The etch step (*O)3Si(NH2) + HCl(g) → (*O)2SiCl(NH2) + *OH (HCl breaking the Si-O back bond) on low-cristobalite SiO₂(101) carrying 4.9 single silanol (≡Si–OH) sites per nm² (1.63 nm² cell) was studied in HSE06-D3(BJ)//r2SCAN+rVV10 with a CCSD(T) cluster correction (remark: r2SCAN+rVV10 missed its lab check on barriers; a higher saddle may lie on the way; a proton is already shared or passed in the adsorbed state), where its activation energy from the adsorbed state equals 1.93 eV and its overall activation energy (maximum energy increase from any state to any subsequent state) equals 1.93 eV. Within r2SCAN+rVV10, the reaction SnCl4(g) → SnCl3* + Cl* (dissociative adsorption) at the two atoms of one dimer (bare Ge and bare Ge) on otherwise Cl-passivated Ge(001)-2×1 surface (2.56 nm² cell) (remark: this method missed its lab check on barriers) is found to have an activation energy from the adsorbed state of 0.14 eV, a relative energy of the transition state (zero = separated reactants) of -0.58 eV, a reverse activation barrier with an intermediate as starting state of 1.39 eV and an overall activation energy, largest rise from any state to a later one of 0.14 eV.